Computed values

- clean (110) surface of tungsten, pentakis(dimethylamido)tantalum adsorbed on a full inhibitor layer of butanethiol (bound by BuSH → C4H9* + S* + ½ H2; 2.7 per nm²), 1.48 nm² cell: rev-vdW-DF2//r2SCAN+rVV10 (remark: not checked against measurements) ΔE_ads for the molecularly adsorbed state (negative = stable) -0.82 eV
- rhodium (Rh) (Fm-3m), boron atoms inserted at random interstitial positions, 2.9 per 100 lattice sites: r2SCAN on PBEsol geometries approx. Rh share of PDOS(EF) 100 %, approx. B share of PDOS(EF) 0.0 %
- a-In–Ga–Zn–O with cation ratio In:Ga:Zn = 2:1:1, O atom (bonded to 1 In, 1 Ga and 1 Zn; to 1 In, 1 Ga and 2 Zn without the defect; 2.65 Å from the defect) at an O vacancy holding two H (charge 0; as two H on metals; the missing O was bonded to 1 In, 1 Ga and 1 Zn; nearest metals Zn at 1.5 Å, Ga at 2.0 Å, In at 2.2 Å, Ga at 2.8 Å and Zn at 3.7 Å): r2SCAN (remark: not checked against measurements; a learned potential made the glass; with the core hole its sign may differ) ΔEB(O 1s, initial state) with respect to the pristine-film O average -0.01 eV, initial-state O 1s core-level shift (CLS) from the same atom's binding energy in the pristine structure -0.31 eV
- near-interface Si dangling bond with three Si neighbours in Hf0.5Zr0.5O2/SiO2/Si(001), 0.7 Å into the Si from interface 4, the lower (001) face of Si against SiO2: r2SCAN (remark: one site in one model; shallow levels aren't counted) thermodynamically stable charge state with the Fermi level at the Si valence band maximum 0.00 e, defect charge state with the Fermi level at the Si conduction band edge -1 e
- surface decomposition of RuF5* to RuF4* + F* on the Al termination of RuAl(100): rev-vdW-DF2 (remark: this method puts whole depositions too far uphill) reaction energy at infinite separation of the adsorbed species -1.83 eV
- the first intermediate in the aqueous cleavage of the Si-N bond of Si(OH)3-NHSiF3 (a cluster model of silicon nitride) by H3PO4, 3 further explicit waters, etchant at 1 mol/L, associative path; at this point: adduct: ωB97M-V/SMD//B3LYP-D4 Wiberg bond index of the Si–N bond to the leaving group 0.71, q_IAO(central Si) 1.86 e, IAO partial charge of the leaving nitrogen atom -1.21 e
- H-capped silicon (100)-(2×1) surface, one H on each atom of the dimers, reaction Si2H6 → SiH2(SiH3)* + H* (opening one of the surface's Si-Si bonds), 1.18 nm² cell: r2SCAN+rVV10 (remark: not checked against measurements) reaction energy to the adsorbed products, relative to the separated reactants -0.37 eV
- ceria (CeO2) (Fm-3m), H_i center: DD-RSH-CAM (remark: not checked against measurements) PL FWHM (300 K, hole capture, initial charge 0) 0.65 eV
- gas-phase reaction SiI3N(CH3)2 → SiI3NCH3 + CH3: CCSD(T)//PBE0-D3(BJ) (remark: not checked against measurements; a structure keeps a stray imaginary mode) molar enthalpy of reaction at 298 K 360.8 kJ mol⁻¹
- the reaction Co(CO)3(NO)* → Co(CO)2(NO)* + CO* on Si-terminated CoSi2(111): harmonic transition-state theory on RPBE//rev-vdW-DF2 (remark: the saddle is mainly another motion than the bond's breaking; a reactant or product has no intact minimum; the reactant is unbound in this method, so this means little) log10(kf/s⁻¹) at 200 °C 2.5, log10(kf/s⁻¹) at 300 °C 4.2, log10(kf/s⁻¹) at 400 °C 5.4
- substitutional Sb impurity at a lattice site 2.5 Å beneath the (110) surface of Cu: r2SCAN+rVV10 on rescaled rev-vdW-DF2 geometries (remark: the same calculation in rev-vdW-DF2 missed its lab check on pure metals) formation energy of substitutional Sb at the Cu site relative to SbH3(g) − 3/2 H2(g) and Cu(s) -0.56 eV, impurity segregation energy, E(this site) − E(same site type 3.7 Å deep) 0.05 eV
- rock-salt TiN (Fm-3m), Al on Ti's site: r2SCAN (remark: not checked against measurements) relaxation volume -1.9 Å^3, biaxial strain coefficient of the formation energy, (001) plane, tensile strain positive 56 meV/%, dE_f/dε (uniaxial stress ∥ [100], tensile ε > 0) 23 meV/%
- PtSn4 intermetallic (Ccce), r2SCAN structure, axes c < a < b: PBEsol + Boltzmann transport with a constant mean free path (remark: the same calculation in r2SCAN missed its lab check) apparent Hall density at T = 295 K based on the magnitude of the average RH 5.43 ×10²² cm⁻³, Hall mobility μH at 295 K per nanometer of mean free path 0.514 cm²/Vs
- nickel monoaluminide (NiAl) (Pm-3m), Al_i center: r2SCAN + transition-state theory with r2SCAN vibrations (remark: this method missed its lab check on diffusion in compounds; its lowest form is Al on Ni's site plus Ni interstitial; a lower path may exist) base-10 logarithm of the defect diffusivity in cm²/s at 300 °C -5.3
- CH2N* ⟶ CH2* + N* at the Si-terminated (011) facet of PtSi (lattice constants b < a < c): harmonic transition-state theory on optB88-vdW//rev-vdW-DF2 (remark: the same calculation in rev-vdW-DF2 missed its lab check on barriers; the surface itself rearranges; a much lower path may exist) log10(kf/s⁻¹) at 200 °C -10.5, log10(kf/s⁻¹) at 300 °C -6.5, log10(kf/s⁻¹) at 400 °C -3.7
- hydroxylated m-ZrO2(-111) with 2.3 terminal OH, 2.3 bridging OH and 2.3 adsorbed H2O per nm², band of the bend of OH bonded to two Zr (the lower in wavenumber of 2 such; 3 modes per cell), 1.3 nm² cell: rev-vdW-DF2 (remark: such values missed their lab check in r2SCAN+rVV10) harmonic band position averaged over modes with intensities as weights 757 cm^-1
- gas-phase reaction WF2(OH)4 → WF(OH)4 + F: PBE0-D3(BJ) d_reactant(W-F), leaving ligand 1.893 Å, Σ(Wiberg-Mayer bond orders) to the leaving ligand 0.67, k_rel (relaxed force constant) of the bond undergoing dissociation 316 N/m, QTAIM charge of the leaving ligand in the reactant -0.67 e, vertical bond dissociation energy, electronic energy only 552 kJ mol⁻¹
- Si4O5N2 glass, one triplet O2 molecule, at one cell's bottleneck, in a ring of 6 Si, 1 N and 5 O atoms, centred 2.01 Å from the nearest atom of the undisturbed glass, closest contact O to O 2.48 Å: transition-state theory on r2SCAN+rVV10 (remark: not checked against measurements; a learned potential made the glass; the search can miss sites where the gas takes an electron or reacts; uncertain by an order of magnitude or more; a real film may be far more permeable) log10 of that cell's dilute-gas permeability in mol/(m s Pa) at 25 °C -36.6, log10 of that cell's dilute-gas permeability in mol/(m s Pa) at 200 °C -28.7, log10 of that cell's dilute-gas permeability in mol/(m s Pa) at 400 °C -24.7, log10 of that cell's dilute-gas permeability in mol/(m s Pa) at 900 °C -20.4
- wurtzite aluminum nitride (P63mc), Co_i center, in the lowest form on its migration path: PBEsol (remark: the supercell may bias an open shell's anisotropy; not checked against measurements) P_min (q = +1, EF at VBM), lowest principal value of the elastic dipole tensor Pij (P > 0 for expansion) 8.8 eV, intermediate principal double-force moment of the defect (elastic dipole, positive = expansive), charge +1, Fermi level at the top of the valence band 8.8 eV, largest principal value of the elastic dipole tensor in charge state +1 with the Fermi level at the VBM (positive for lattice expansion) 12.1 eV
- Cu2O(100) with a bridging OH density of 5.6 nm⁻², as a model of the native oxide on Cu, reaction O-H* + MoCl5 → O-MoCl4* + HCl at a full inhibitor layer of butanethiol (bound by BuSH + OH* → C4H9S* + H2O; 5.6 per nm²), less one molecule per cell,, 1.43 nm² cell, gas at 10 Pa: transition-state theory on HSE06-D3(BJ)//r2SCAN+rVV10 (remark: not checked against measurements; its electronic state is in doubt; with estimated vibrations) log10(net TOF / s⁻¹) at 250 °C, without competing reactions 1.2, log10(net TOF / s⁻¹) at 400 °C, without competing reactions 1.7, log10(net TOF / s⁻¹) at 550 °C, without competing reactions 1.2
- unsaturated bond on a Si atom bonded to three N atoms, close to the interface of Si3N4 on the polar faces of Al0.25Ga0.75N, 1.0 Å into the amorphous Si3N4 from interface 2, the N face, (000-1), of Al0.25Ga0.75N against Si3N4, total charge 0, reaction: Si• + H2O → Si-OH + H: RPBE (remark: one path at one site in one model; the released atom ends up bonded, not free; not checked against measurements) forward activation energy 1.08 eV, reverse barrier 0.75 eV, reaction energy ΔEr (EFS − EIS) 0.32 eV
- wurtzite zinc oxide, (V_Zn–Mg_Zn) defect complex, charge +1, spin 3/2, about Cs symmetry, nucleus: Mg with 4 O at 1.92 to 1.98 Å, part of the defect, 4.74 Å from the atom with the most spin: HSE06 (remark: the isotropic part lacks core polarization) ²⁵Mg HFC principal component Aii (smallest in magnitude) 0.18 MHz, ²⁵Mg HFC principal component Aii (middle in magnitude) 0.27 MHz, ²⁵Mg HFC principal component Aii (largest in magnitude) 0.34 MHz
- monoclinic hafnium oxide (P21/c), (H_i–F_O) defect complex, charge -1, spin 1/2, on the O site with 3 Hf at a mean 2.08 Å, about C1 symmetry, nucleus: H with 2 Hf at 2.00 to 2.05 Å, 1 F at 2.14 Å and 3 O at 2.20 to 2.25 Å, part of the defect, 3.11 Å from the atom with the most spin: r2SCAN on HSE06 geometries (remark: this charge is never the stable one) isotropic hyperfine constant a of the ¹H nucleus -0.35 MHz, ¹H dipolar hyperfine coupling T (A∥ = a_iso + 2T) 0.88 MHz, spin density integrated over the atom's Voronoi cell 0.001 electrons
- formation of RuH(CH3O)(tmm)(CO)2 from Ru(tmm)(CO)2 and CH3OH via gas-phase oxidative addition, tmm: trimethylenemethane: ωB97M-V//ωB97X-D3(BJ) (remark: this method missed its lab check on transition metals' reaction enthalpies; a species has a lower, rearranged form) enthalpy change from reactants to products at 298 K 79.3 kJ mol⁻¹, reaction free energy ΔG at 100 °C and 1 bar 144.1 kJ mol⁻¹, reaction free energy ΔG at 200 °C and 1 bar 161.5 kJ mol⁻¹, reaction free energy ΔG at 300 °C and 1 bar 178.7 kJ mol⁻¹, reaction free energy ΔG at 400 °C and 1 bar 195.7 kJ mol⁻¹
- the gas-phase dissociative ionization e⁻ + HfCl3(O2CH) → HfCl2(O2CH)⁺ + Cl + 2 e⁻: PBE0-D3(BJ)//ωB97X-D3(BJ) (remark: not checked against measurements) thermochemical onset at 0 K 11.78 eV
- the gas-phase ligand exchange MoO2I2 + Si2H6 → MoH(O)2I + SiH3SiH2I: transition-state theory with Eckart tunneling on PW6B95-D3(BJ)//ωB97X-D3(BJ) (remark: not checked against measurements) decadic logarithm of the reaction rate constant in cm³ per molecule per second at 100 °C in the high-pressure limit -29.3, decadic logarithm of the reaction rate constant in cm³ per molecule per second at 200 °C in the high-pressure limit -26.2, decadic logarithm of the reaction rate constant in cm³ per molecule per second at 300 °C in the high-pressure limit -24.2, decadic logarithm of the reaction rate constant in cm³ per molecule per second at 400 °C in the high-pressure limit -22.7
- Lu-substituted ZnO (P63mc, Zn-site dopant fraction 6.25%, dopant concentration 2.6×10²¹ cm⁻³), periodic array of neutral dopants, at the undoped r2SCAN lattice: r2SCAN (remark: the same calculation in HSE06 missed its lab check) SOC-induced change in the optical effective mass (undoped host, rigid-band approximation, same electron concentration) 0.0 %
- the gas-phase dissociative ionization e⁻ + TaCl4(dmp) → TaCl4⁺ + dmp + 2 e⁻, dmp: 3-dimethylaminopropyl: ωB97M-V//ωB97X-D3(BJ) (remark: not checked against measurements) thermochemical onset at 0 K 10.46 eV
- organosilica glass (SiCOH) with Si:CH3 = 3:1 (model composition Si30C10O55H30), reaction Si-O + HCl → Si-Cl + H-O of one molecule with one Si-O bond, at one 1.63 Å bond picked as typical, with the attacked Si bonded to 3 O and 1 C, and the leaving O to 2 Si at an angle of 144° to the bond, in the product: r2SCAN+rVV10 (remark: the glass is a bond-switching model) internuclear distance r between the attacked silicon and the leaving oxygen 3.52 Å, separation between the Si under attack and the incoming molecule's Cl 2.08 Å, distance between the attacking molecule's chlorine and the transferring hydrogen 2.43 Å, O(leaving)–H(transferred) distance 0.96 Å
- zinc orthostannate (Zn2SnO4) (P4122), In_Zn center, on the 4a site with 6 O neighbours at a mean 2.13 Å: r2SCAN with HSE06 band edges + a hydrogenic model with r2SCAN's band mass (remark: the host's gap may be too narrow; this method missed its lab check) trap level Et − Ev (+1/0) 3.24 eV, trap depth Ec − Et (+1/0) 0.03 eV
- reactant complex (RC) for the ligand-exchange reaction GaF3 + SiH2Cl2 → GaClF2 + SiH2ClF in the gas phase, singlet: PBE0-D3(BJ)//ωB97X-D3(BJ) (remark: not checked against measurements) enthalpy relative to the separated reactants at 298 K -54.1 kJ mol⁻¹
- Cu3Au-type ScIr3, (111) top surface, current in that plane and perpendicular to [10-1], single crystal with fully diffuse surfaces: r2SCAN + a Boltzmann size-effect model (remark: not checked against measurements; its bulk resistivity comes from a calculation that missed its lab check) ρ(295 K) of a square wire, w = h = 5 nm 34.3 micro-ohm cm, ρ(295 K) of a square wire, w = h = 10 nm 27.6 micro-ohm cm, ρ(295 K) of a square wire, w = h = 20 nm 24.3 micro-ohm cm